Computed values

Ba2Pt4Ga3Bi (P-4m2, tetragonal) was studied in r²SCAN, where its DOS at the Fermi level (SOC included) equals 0.42 per eV per atom. Within r²SCAN, RhIrSn4 (P4/mmm, tetragonal) is found to have a DOS at the Fermi level (SOC included) of 0.32 per eV per atom. Ca2Pt3Ge5 (Cmc21) was studied in r²SCAN, where its DOS at the Fermi level (SOC included) equals 0.28 per eV per atom. MgHfAu2 (Fm-3m, cubic) was studied in r²SCAN, where its DOS at the Fermi level (SOC included) equals 0.50 per eV per atom. HfZrRh (I4mm) was studied in r²SCAN, where its DOS at the Fermi level (SOC included) equals 0.68 per eV per atom and its cohesion energy calculated with SO coupling equals 6.24 eV/atom. Within r²SCAN, LaPdPt2Si2 (P-3m1) is found to have a DOS at the Fermi level (SOC included) of 0.29 per eV per atom. TaMn2Co3 (Cmmm) was studied in r²SCAN, where its DOS at the Fermi level (SOC included) equals 0.32 per eV per atom and its cohesion energy calculated with SO coupling equals 4.89 eV/atom. Within r2SCAN+rVV10, SrAg2IrBr8 (P2/m) is found to have a DOS at the Fermi level (SOC included) of 0.63 per eV per atom. RbAg2HfBr8 (P-1, triclinic) was studied in r2SCAN+rVV10, where its DOS at the Fermi level (SOC included) equals 0.19 per eV per atom. HfTa3C2 (P-3m1, trigonal) was studied in r²SCAN, where its DOS at the Fermi level (SOC included) equals 0.38 per eV per atom and its cohesion energy calculated with SO coupling equals 8.00 eV/atom. EuIrIn4 (Cmcm, orthorhombic) was studied in r²SCAN, where its DOS at the Fermi level (SOC included) equals 0.66 per eV per atom. Within r²SCAN, Hf3NiC (Cmcm) is found to have a DOS at the Fermi level (SOC included) of 0.62 per eV per atom and a cohesion energy calculated with SO coupling of 6.71 eV/atom.